- Nb6C3N [R3]: MACE-MPA-0 (machine-learned potential) V/N 12.9 Å³ per atom
- rhombohedral ordered AlP$_{0.5}$As$_{0.25}$Sb$_{0.25}$ [R3m]: r2SCAN50 calculated minimum direct band gap 3.644 eV
- orthorhombic As$_4$Cs$_2$Mg$_3$Si [C222]: DFT-HSE06 calculated energy band gap 1.77 eV
- rhombohedral GeNiO$_3$ [R3c], lattice fixed to that of NiSnO$_3$: DFT (LDA) mean density of states in a window of roughly ±0.2 eV centred on E$_F$ 0.178 states/eV per atom, spin polarisation near the Fermi level 75.96 %, highest spin magnetic moment among all atomic sites 1.510 μB
- tetragonal TiPtHg intermetallic [P4/nmm]: PBEsol+DMFT max. long-lived d moment (PM state) 0.236 μB, instantaneous d-shell moment (maximum over sites) 1.629 μB, mass enhancement m*/m 1.193
- monoclinic KSe$_4$TeTl [Cm], +0.8% biaxial strain parallel to (001): DFT-r2SCAN (remark: without LO-TO splitting) ω$_{max}$(Γ) 257 cm-1
- tetragonal IrCu intermetallic [I4$_1$/amd]: DFT-PBEsol direction-averaged resistivity scaling figure of merit (ρ$_{0λ}$) 8.604 10⁻¹⁶ Ω m², basal-plane resistivity scaling figure of merit (ρ$_{0λ}$) 8.159 10⁻¹⁶ Ω m², ρλ product along [001] 9.654 10⁻¹⁶ Ω m², ν$_{VRH}$ 0.344, longitudinal sound velocity v$_l$ (polycrystalline) 4.891 km/s, polycrystalline shear wave velocity 2.386 km/s
- B2 YRh [Pm-3m]: LDA+SOC mean density of states in a window of roughly ±0.2 eV centred on E$_F$ 0.525 states/eV per atom, average Fermi velocity 4.720 10⁵ m/s